Simulation summary

[vdW-DF2] Li₂ZnSnSeTe₃ (space group Cm) (remark: doubtful: the gap is so narrow that the bands may be inverted): hole conductivity effective mass (directional harmonic mean) = 0.440 mₑ